Simulation summary

When a (1 0 0)-oriented Ti₂In₃ surface (space group P4/m, tetragonal) (10.1 Å film) is calculated with HSEsol (remark: doubtful: it includes the strain energy of another functional's geometry), the surface formation energy is 1.5 J/m^2.

When a (0 1 0)-oriented MgHf₅N₆ surface (space group C2/m, monoclinic) (9.5 Å film) is calculated with BEEF-vdW (remark: doubtful: it includes the strain energy of another functional's geometry), the surface formation energy is 3.1 J/m^2.

We ran r2SCAN on a (0 1 0)-oriented HfPdSi₂ surface (space group Pmc2₁, orthorhombic) (13.9 Å film) and found that its surface formation energy is 2.6 J/m^2.

When the (010) surface of LaRuSi2 (space group P21/m) (4.1 Å film) is calculated with HISS+SOC (remark: doubtful: it includes the strain energy of another functional's geometry), the surface formation energy is 1.5 J/m^2.

We ran HSE06 on a (1 1 0)-oriented K₂NaZnF₆ surface (space group Fm3̄m, cubic) (11.7 Å film) (remark: doubtful: it includes the strain energy of another functional's geometry) and found that its surface formation energy is 0.4 J/m^2.

When the (010) surface of IrSbP (space group P21/c) (12.3 Å film) is calculated with LDA (remark: doubtful: it includes the strain energy of another functional's geometry), the surface formation energy is 1.7 J/m^2.

We ran optB88-vdW on the (0001) surface of D019 WIr3 (space group P63/mmc) (8.8 Å film) and found that its surface formation energy is 2.9 J/m^2.

When the (100) surface of tetragonal YOCl (space group P4/nmm) (3.9 Å film) is calculated with LDA (remark: doubtful: it includes the strain energy of another functional's geometry), the surface formation energy is 0.6 J/m^2.

When a (112̄0)-oriented Ir₃Co surface (space group R3̄m, rhombohedral) (8.0 Å film) is calculated with LDA (remark: doubtful: it includes the strain energy of another functional's geometry), the surface formation energy is 3.4 J/m^2.

We ran PBEsol on a (112̄0)-oriented PtSbSe surface (space group P3m1, trigonal) (7.8 Å film) and found that its surface formation energy is 0.9 J/m^2.

We ran HSE06 on a (1 1 0)-oriented FePt₄Pd₄ surface (space group I4/mmm, tetragonal) (11.6 Å film) (remark: doubtful: it includes the strain energy of another functional's geometry) and found that its surface formation energy is 1.7 J/m^2.

We ran optB88-vdW on a (0 0 1)-oriented Au₃Ag₂In surface (space group P2/m, monoclinic) (12.8 Å film) (remark: doubtful: it includes the strain energy of another functional's geometry) and found that its surface formation energy is 0.8 J/m^2.

We ran BEEF-vdW on a (0 0 1)-oriented ScGa₂AlO₆ surface (space group C2/c, monoclinic) (10.3 Å film) (remark: doubtful: it includes the strain energy of another functional's geometry) and found that its surface formation energy is 1.3 J/m^2.

When a (1 1 0)-oriented TiNbVSn surface (space group F4̄3m, cubic) (4.5 Å film) is calculated with r2SCAN (remark: doubtful), the surface formation energy is 1.8 J/m^2.

When B2O3 (phase not stated) is measured, the mean surface energy is 0.096 J/m² (solid). When a (0 1 0)-oriented boron oxide-II surface (9.2 Å film) is calculated with PET-OMAD-S (machine-learned potential), the surface formation energy is 0.6 J/m^2.

When the (010) surface of TaNiP (space group Pnma) (3.6 Å film) is calculated with TM (remark: doubtful: it includes the strain energy of another functional's geometry), the surface formation energy is 2.6 J/m^2.

When a (112̄0)-oriented La₂NiCuGe₂ surface (space group P6̄m2, hexagonal) (6.2 Å film) is calculated with SevenNet-l3i5 (machine-learned potential), the surface formation energy is 1.1 J/m^2.

When the (11-20) surface of BaMgCu2 (space group P63/mmc) (9.0 Å film) is calculated with PET-MAD-S 1.6 (machine-learned potential), the surface formation energy is 0.7 J/m^2.

When the (101̄1) surface of calcium titanate (CaTiO₃) (space group R3̄, rhombohedral) (13.1 Å film) is calculated with HSE06, the surface formation energy is 1.0 J/m^2.

We ran SevenNet-l3i5 (machine-learned potential) on a (0 0 1)-oriented SrRuPb₂O₆ surface (space group P2₁/c, monoclinic) (4.1 Å film) and found that its surface formation energy is 0.5 J/m^2.

When a (101̄0)-oriented Sc₂InN surface (space group P6₃/mmc, hexagonal) (8.4 Å film) is calculated with LDA (remark: doubtful: it includes the strain energy of another functional's geometry), the surface formation energy is 2.0 J/m^2.

When a (0 0 1)-oriented ZrTiGe surface (space group I4/mmm, tetragonal) (7.4 Å film) is calculated with HSE06 (remark: doubtful: it includes the strain energy of another functional's geometry), the surface formation energy is 1.7 J/m^2.

We ran MS-PBEl on a (1 0 0)-oriented Al₅AsSb₄ surface (space group Imm2, orthorhombic) (8.6 Å film) (remark: doubtful: it includes the strain energy of another functional's geometry) and found that its surface formation energy is 0.6 J/m^2.

When a (1 1 0)-oriented Y₅Ag surface (space group P4/mmm, tetragonal) (10.0 Å film) is calculated with HISS (remark: doubtful: it includes the strain energy of another functional's geometry), the surface formation energy is 0.9 J/m^2.